Computed values

compound, space group, system, theory, remark, result
"a-InGaZnO4 (low density, 5.24 g/cc)", -, "Zn atom (bonded to 4 O; 3.28 Å from the defect) at interstitial H (charge -1; as a hydroxyl; nearest metals Zn at 2.7 Å, In at 2.7 Å, Ga at 3.0 Å, Ga at 3.1 Å and In at 3.2 Å)", HSE06 on r2SCAN geometries, "such values missed their lab check; a learned potential made the glass; metals trap two of the electrons, and in HSE06 such forms are almost never as stable as charge +1; includes a lasting rearrangement of the glass", QCC C_Q for Zn-67 35.3 MHz
Al vacancy on Al-terminated D513 Ni2Al3(0001), -, "bulk-terminated, minimum-surface-energy termination", PBEsol, not checked against measurements; this ideal face wouldn't be stable in equilibrium, E_f^eff at 300 °C (relative to stoichiometric bulk) 1.61 eV
the gas-phase reaction IrH(PF3)4 + NH3 → Ir(NH2)(PF3)4 + H2, -, -, ωB97M(2)//PBE0-D3(BJ), "not checked against measurements; a species has a lower, rearranged form", ΔH(298 K) of reaction 125.5 kJ mol⁻¹
uncovered (0001) face of ruthenium, -, "reacted PhSH (split into C6H5S (on Ru) and H (on Ru)), surface concentration Γ = 0.99 nm⁻²", r2SCAN on r2SCAN+rVV10 geometries, other products may be lower, electron work function (EWF) with adsorbate 4.19 eV
polar orthorhombic Hf0.5Zr0.5O2 (space group 29) with cation-site Ga at 12.5% and compensating O vacancies on 3.12% of the O sublattice, -, "unstressed, disorder represented by a single Hf14Zr14Ga4O62 quasirandom cell", HSE06, the polar phase is strongly distorted, "mean static dielectric constant at fixed strain 24.1; ε_11^S (static, a = long axis) 19.5; ε_22^S (static) 24.8; κ along the polar axis c (static, fixed strain) 28.0"
reaction Rh(C2H4)2(Cp)* → Rh(C2H4)(Cp)* + C2H4* on Rh(111) precovered with 10.2 O per nm², -, A = 1.57 nm², harmonic transition-state theory on RPBE//rev-vdW-DF2, "any barrier to entering the layer is left out; may be too fast, as any rise to the separated fragments isn't counted", "log10(reaction probability per collision from the gas) at 300 °C, site blocking by the layer ignored -13.1"
amorphous GaZnO_x (Ga/Zn = 1/5), -, "Zn atom (neighbours O at 1.96, 2.03 and 2.03 Å; H at 1.65 Å; nearest metal Zn at 2.77 Å; 1.65 Å from the defect) at interstitial H (charge -1; as H on metal; nearest metals Zn at 1.6 Å, Zn at 1.8 Å, Zn at 2.6 Å, Ga at 2.9 Å and Zn at 3.2 Å)", r2SCAN, such values missed their lab check; a learned potential made the glass; usually not the lowest form at this charge, QCC C_Q for Zn-67 18.6 MHz; η (EFG) 0.34
isolated Cd⁰–La⁰ atom pair, -, "unrestricted formalism, lowest electronic state obtained", scalar-relativistic CCSD(T), unlike r2SCAN's, difference between the numbers of majority- and minority-spin electrons at 0.6 Å 3; difference between the numbers of majority- and minority-spin electrons at 1 Å 3; difference between the numbers of majority- and minority-spin electrons at 1.5 Å 1; difference between the numbers of majority- and minority-spin electrons at 1.6 Å 1; difference between the numbers of majority- and minority-spin electrons at 1.8 Å 1; difference between the numbers of majority- and minority-spin electrons at 2 Å 1
clean (110) facet of W, -, "(cyclopentadienyl)tris(dimethylamido)hafnium adsorbed on a full inhibitor layer of C6H6 (bound by C6H6 → C6H5* + ½ H2; 2.7 per nm²), less one molecule per cell,, supercell area of 1.48 nm²", transition-state theory on r2SCAN+rVV10, not checked against measurements; with estimated vibrations, Arrhenius activation energy for molecular desorption (250 °C) 2.28 eV; log10 of the pre-exponential factor for molecular desorption in s⁻¹ at 250 °C 24.0; log10 k_des (k_des in s⁻¹) for desorption of the intact molecule at 150 °C -3.2; log10 k_des (k_des in s⁻¹) for desorption of the intact molecule at 250 °C 2.0; log10 k_des (k_des in s⁻¹) for desorption of the intact molecule at 350 °C 5.5
the gas-phase dissociation SnCl2(NMe3)⁻ (in loosely held pieces) → SnCl2⁻ + NMe3, -, -, ωB97M-V//ωB97X-D3(BJ), not checked against measurements, energy of dissociation at 0 K 0.23 eV
amorphous oxide with a metal composition of In:Ga:Zn = 2:2:1, -, "Ga atom (bonded to 4 O at 1.84 to 1.89 Å), defect-free quenched configuration #6", r2SCAN, such values missed their lab check; a learned potential made the glass, gallium-71 quadrupolar coupling C_Q 16.4 MHz; η (EFG) 0.36
4H-carborundum, -, "point defect Rh_Si, site 2b, first coordination shell 4 × C, average site–C distance 1.89 Å", r2SCAN with HSE06 band edges, such peaks were too low in GaN, peak photon energy emitted if hole capture by the 0 charge state is radiative 1.48 eV
clean (110) facet of Mo, -, "MoO2Cl2 adsorbed on a full inhibitor layer of trimethoxy(phenyl)silane (bound by SiPh(OMe)3 → SiC9H13O3* + ½ H2; 1.3 per nm²), supercell area of 1.54 nm²", r2SCAN+rVV10, not checked against measurements, non-dissociative adsorption energy (negative if bound) -4.85 eV
2H-tungsten(IV) selenide, "P6_3/mmc, hexagonal", point defect C_W, r2SCAN+rVV10, -, "nearest-neighbour distance d_NN of C (neighbour: Se), charge +1 1.95 angstrom; off-centre displacement of the C atom at charge +1 1.31 angstrom; nearest-neighbour distance d_NN of C (neighbour: Se), charge -1 1.96 angstrom; off-centre displacement of the C atom at charge -1 1.32 angstrom; nearest-neighbour distance d_NN of C (neighbour: Se), charge -2 1.97 angstrom; off-centre displacement of the C atom at charge -2 1.51 angstrom"
N vacancy near the interface of a Si3N4 layer on the polar faces of GaN, -, "1.4 Å into the amorphous Si3N4 from interface 2, the N face, (000-1), of GaN against Si3N4, total charge +1, reaction: the N vacancy + H2 → 2 H on its cations", r2SCAN + transition-state theory with a kT/h prefactor, one path at one site in one model; the bonds that change differ from those named; not checked against measurements, common logarithm of the zero-point-corrected back-reaction rate in s⁻¹ at 125 °C -0.4; common logarithm of the zero-point-corrected back-reaction rate in s⁻¹ at 400 °C 5.3
gas-phase dissociation ScHEt2⁻ (rearranged) → ScEt2 + H⁻, -, -, ωB97M-V//ωB97X-D3(BJ), not checked against measurements, energy of dissociation at 0 K 2.88 eV